DFT results

r²SCAN predicts that Pd6NiIn5 [Immm] has a V/N of 17 Å^3/atom.